Simulation summary

Crystal  Symmetry  Method  Volume [Å³/atom]
InRh2Y3  P4/mmm  DFT-PBEsol  21.6
AlGa5Co6  Cmmm  DFT-r2SCAN  11.5
Ag2CaSrO4  P-1  DFT-r2SCAN  14.4
MoNb3Ti2Si2  C2  PET-MAD-S 1.6 (machine-learned potential)  15.7
AlCu2Nb  P4/mmm  BEEF-vdW  14.3
LaRhGa4SiGe  P4mm  DFT (LDA)  17.9
Ni5Pt  P4/mmm  PET-OMat-S (machine-learned potential)  11.7
Zn6NiMn  P4/mmm  PET-OMat-S (machine-learned potential)  13.3